DFT results

When InBiS3 (P21/m, #11) is calculated with r2SCAN + spin-orbit coupling (remark: The undoped crystal's own electrons and holes change the coefficient by 10 μV/K or more up to 10¹⁸ per cm³ at 900 K, and the second set's often at heavier doping and lower temperature too. Those values hang on the gap, and on giving electrons and holes the same relaxation time. r2SCAN usually makes a gap too narrow. HSE06 gives these bands a gap of 1.39 eV), the undoped conductivity over relaxation time (best conducting, 600 K) is 0.00038 ×10¹⁸ per Ω m s, the undoped conductivity over relaxation time (best conducting, 900 K) is 0.021 ×10¹⁸ per Ω m s, the undoped conductivity over relaxation time (second, 600 K) is 0.00023 ×10¹⁸ per Ω m s, the undoped conductivity over relaxation time (second, 900 K) is 0.013 ×10¹⁸ per Ω m s, the undoped conductivity over relaxation time (third, 600 K) is 7.9e-05 ×10¹⁸ per Ω m s and the undoped conductivity over relaxation time (third, 900 K) is 0.0045 ×10¹⁸ per Ω m s.
We ran r2SCAN + spin-orbit coupling on GaInCu2S4 (I-42m, #121) (remark: The undoped crystal's own electrons and holes change the coefficient by 10 μV/K or more up to 10¹⁸ per cm³ at 600 K and up to 10¹⁹ at 900 K, and the second set's often at heavier doping and lower temperature too. Those values, of which some even have their sign reversed, hang on the gap, and on giving electrons and holes the same relaxation time. r2SCAN usually makes a gap too narrow. HSE06 gives these bands a gap of 1.42 eV) and found that its undoped conductivity over relaxation time (a, 300 K) is 2.4e-05 ×10¹⁸ per Ω m s, its undoped conductivity over relaxation time (a, 600 K) is 0.020 ×10¹⁸ per Ω m s, its undoped conductivity over relaxation time (a, 900 K) is 0.24 ×10¹⁸ per Ω m s, its undoped conductivity over relaxation time (c, 300 K) is 2.2e-05 ×10¹⁸ per Ω m s, its undoped conductivity over relaxation time (c, 600 K) is 0.018 ×10¹⁸ per Ω m s and its undoped conductivity over relaxation time (c, 900 K) is 0.22 ×10¹⁸ per Ω m s.
We ran r2SCAN + spin-orbit coupling on Ga3AsTeSe2 (Cm, #8) (remark: The undoped crystal's own electrons and holes change the coefficient by 10 μV/K or more up to 10¹⁸ per cm³ at 600 K and up to 10¹⁹ at 900 K, and the second set's often at heavier doping and lower temperature too. Those values, of which some even have their sign reversed, hang on the gap, and on giving electrons and holes the same relaxation time. r2SCAN usually makes a gap too narrow. HSE06 gives these bands a gap of 0.85 eV) and found that its undoped conductivity over relaxation time (300 K) is 0.00035 ×10¹⁸ per Ω m s, its undoped conductivity over relaxation time (600 K) is 0.058 ×10¹⁸ per Ω m s and its undoped conductivity over relaxation time (900 K) is 0.40 ×10¹⁸ per Ω m s.
We ran r2SCAN + spin-orbit coupling on IrSc3C4 (Immm, #71) (remark: The undoped crystal's own electrons and holes change the coefficient by 10 μV/K or more up to 10²¹ per cm³ at 300 K, up to 10²¹ at 600 K and up to 10²¹ at 900 K, and the second set's often at heavier doping and lower temperature too. Those values hang on the overlap, and on giving electrons and holes the same relaxation time. r2SCAN can close a real gap) and found that its undoped conductivity over relaxation time (c, 300 K) is 51 ×10¹⁸ per Ω m s, its undoped conductivity over relaxation time (c, 600 K) is 52 ×10¹⁸ per Ω m s and its undoped conductivity over relaxation time (c, 900 K) is 53 ×10¹⁸ per Ω m s.
We ran r2SCAN + spin-orbit coupling on PbS (Cmcm, #63) (remark: The undoped crystal's own electrons and holes change the coefficient by 10 μV/K or more up to 10¹⁸ per cm³ at 900 K, and the second set's often at heavier doping and lower temperature too. Those values hang on the gap, and on giving electrons and holes the same relaxation time. r2SCAN usually makes a gap too narrow. HSE06 gives these bands a gap of 1.29 eV) and found that its undoped conductivity over relaxation time (600 K) is 0.00033 ×10¹⁸ per Ω m s and its undoped conductivity over relaxation time (900 K) is 0.023 ×10¹⁸ per Ω m s.
We ran r2SCAN + spin-orbit coupling on Ga3ZnON3 (P1, #1) and found that its undoped conductivity over relaxation time (best conducting, 900 K) is 0.00027 ×10¹⁸ per Ω m s, its undoped conductivity over relaxation time (second, 900 K) is 0.00026 ×10¹⁸ per Ω m s and its undoped conductivity over relaxation time (third, 900 K) is 0.00023 ×10¹⁸ per Ω m s.
We ran r2SCAN + spin-orbit coupling on Ca3Cu2Zn2P4 (P-3m1) (remark: The undoped crystal's own electrons and holes change the coefficient by 10 μV/K or more up to 10¹⁸ per cm³ at 300 K, up to 10¹⁹ at 600 K and up to 10²⁰ at 900 K, and the second set's often at heavier doping and lower temperature too. Those values hang on the gap, and on giving electrons and holes the same relaxation time. r2SCAN usually makes a gap too narrow. HSE06 gives these bands a gap of 0.64 eV) and found that its undoped conductivity over relaxation time (300 K) is 0.11 ×10¹⁸ per Ω m s, its undoped conductivity over relaxation time (600 K) is 1.5 ×10¹⁸ per Ω m s and its undoped conductivity over relaxation time (900 K) is 4.5 ×10¹⁸ per Ω m s.
When Sn2ZnMgAs4 (I-4, #82) is calculated with r2SCAN + spin-orbit coupling (remark: The undoped crystal's own electrons and holes change the coefficient by 10 μV/K or more up to 10¹⁹ per cm³ at 900 K, and the second set's often at heavier doping and lower temperature too. Those values hang on the gap, and on giving electrons and holes the same relaxation time. r2SCAN usually makes a gap too narrow. HSE06 gives these bands a gap of 0.93 eV), the undoped conductivity over relaxation time (a, 300 K) is 1.6e-05 ×10¹⁸ per Ω m s, the undoped conductivity over relaxation time (a, 600 K) is 0.012 ×10¹⁸ per Ω m s, the undoped conductivity over relaxation time (a, 900 K) is 0.14 ×10¹⁸ per Ω m s, the undoped conductivity over relaxation time (c, 300 K) is 1.5e-05 ×10¹⁸ per Ω m s, the undoped conductivity over relaxation time (c, 600 K) is 0.012 ×10¹⁸ per Ω m s and the undoped conductivity over relaxation time (c, 900 K) is 0.13 ×10¹⁸ per Ω m s.